[SevenNet-0 (machine-learned potential)] tetragonal CuIn2PSe2 (No. 119): bulk modulus K = 53 GPa
[HSE03] orthorhombic V2Pt3 intermetallic (No. 63), lattice fixed to that of V2Ni3: average DOS within approximately ±0.2 eV of the Fermi level = 0.580 states/eV per atom
[SevenNet-l3i5 (machine-learned potential)] tetragonal LuFe2CoC (lutetium iron cobalt carbide) (No. 123): cell volume per atom = 12 Å3/atom
[DFT (r2SCAN)] CaZnPH (P63mc): electron effective mass m* = 0.40 mₑ
[hybrid DFT (HSE06)] orthorhombic PdNiAuIn intermetallic (No. 47): calculated E_gap = 0.0 eV
[DFT (r2SCAN)] monoclinic La2V2C3 (lanthanum vanadium carbide) (No. 12): average DOS within approximately ±0.2 eV of the Fermi level = 0.593 states/eV per atom
[DFT (r2SCAN)] tetragonal Re3Cr2 intermetallic (No. 123): mass per unit volume = 16.43 g/cm3, mean nearest-neighbour distance = 2.576 Å, lattice parameter a = 2.974 Å, c = 15.15 Å, mean distance between the Re site and its first-shell neighbors = 2.726 Å
[Stillinger-Weber (force field)] rhombohedral Hg2Zn3Te5 (mercury zinc telluride) (No. 160): bulk modulus K = 49 GPa